Calculated properties

Compound, Symmetry, Method, Remark, Result
Sr3H5F, "Cmcm, #63", r2SCAN+SOC, -, spin splitting ΔEVB 0.00 meV; linear spin-splitting coefficient for holes 0.00 eV Å; spin-orbit-induced spin splitting in the conduction band 0.00 meV; conduction-band spin-splitting coefficient α 0.00 eV Å
Cs3AgF5, "P4/mbm, #127", DFT (r2SCAN), -, magnetization 0.055 T
Sc2CoAl3, P63/mmc, DFT (r2SCAN), -, magnetic moment 0.04 μB per atom
AsP, "P21/m, #11", r2SCAN+rVV10, -, average volume of arsenic atoms by Bader partitioning 24.0 Å^3; average volume of phosphorus atoms by Bader partitioning 23.1 Å^3
colemanite (CaB3O4(OH)3·H2O), -, DFT (r2SCAN), -, effective mass of holes at 2° to the c-axis 5.0 mₑ; hole effective mass along the b axis 11 mₑ; mh* (2° from a*) 42 mₑ
Mn2Fe3Ge, I41/amd, DFT (r2SCAN), -, Fe–Ge nearest-neighbor distance 2.57 Å; Mn–Fe nearest-neighbor distance 2.57 Å
Ag3Sc3ZrSe8, "R-3m, #166", DFT (r2SCAN), -, formation energy per atom -1.31 eV per atom
MgTlSb, "Pnma, #62", r2SCAN+rVV10, -, electron DOS effective mass 0.54 mₑ; Nc at room temperature 9.9e+18 per cm³; splitting between the lowest and second-lowest conduction bands 0.00 eV; effective mass of holes 0.61 mₑ; density of states effective mass of holes 2.0 mₑ; NV (300 K) 7e+19 per cm³
LiLa2WO6, "P21/c, #14", r2SCAN+U, -, antiferromagnetic-to-paramagnetic transition temperature 6.4 K; magnetic transition temperature from mean-field theory (MFT) 8.1 K; Weiss constant θ -0.50 K; width of the magnon spectrum 6.2 meV; maximum magnon velocity v_max 1.6 km s⁻¹; magnon velocity (minimum) 1.3 km s⁻¹
GdCl4, "C2/m, #12", r2SCAN+rVV10, -, gap to the next-higher conduction band in the same spin channel 0.01 eV; effective mass of holes 13 mₑ; in-plane hole effective mass 8.9 mₑ; density of states effective mass of holes 14 mₑ; NV (300 K) 1.4e+21 per cm³; valence-band separation Ev1 − Ev2 within the VBM spin channel 0.00 eV
SrPd2In, "Pmmn, #59", DFT (r2SCAN), -, formation energy per atom -0.70 eV per atom
HfAuSi, "C2/m, #12", DFT (r2SCAN), "metallic, and in good metals electrons carry most of the heat", Pugh's ratio B/G 2.66; longitudinal sound velocity 4.33 km s⁻¹; transverse elastic wave velocity vt 2.17 km s⁻¹; mean sound speed 2.43 km s⁻¹; ΘD 282 K; minimum lattice contribution to the thermal conductivity 0.73 W/(m·K)